Simulation summary

According to PW6B95-D3(BJ) on a saddle from the learned potential OrbMol-v2, the gas-phase oxidative addition NbHCp2 + H2O → NbH2Cp2(OH) (remark: not checked against measurements; DFT didn't confirm this saddle) has a transition-state electronic energy relative to the separated reactants, triplet path of 228.8 kJ/mol.